PET-OMat-S+D3(BJ) (machine-learned potential) predicts that ordered Sn<sub>0.5</sub>Si<sub>0.5</sub>C (P6<sub>3</sub>mc, No. 186) has a formation energy of 0.4 eV atom⁻¹.
LDA predicts that WTaC<sub>2</sub> (R-3m, No. 166) has a formation energy of -0.2 eV atom⁻¹.
PBEsol gives Zn<sub>2</sub>PH (P-6m2, No. 187) a formation energy of 0.1 eV atom⁻¹.
LDA gives TiNbCr<sub>2</sub>C<sub>2</sub> (P4mm, No. 99) (remark: doubtful: it includes the strain energy of another functional's geometry) a formation energy of -0.5 eV atom⁻¹.
LDA gives Pb<sub>2</sub>BiTaO<sub>6</sub> (Fm-3m, No. 225) a formation energy of -1.9 eV atom⁻¹.
r2SCAN predicts that PbHfO<sub>2</sub>S (P4/mmm, No. 123) has a formation energy of -2.3 eV atom⁻¹.
r2SCAN+D3(BJ)-ATM gives Cs2ZrBrI5 (I4mm) a formation energy of -1.8 eV atom⁻¹.
PBE gives ZnTiCo<sub>6</sub>C<sub>2</sub> (P4/mmm, No. 123) (remark: doubtful: it includes the strain energy of another functional's geometry) a formation energy of -0.2 eV atom⁻¹.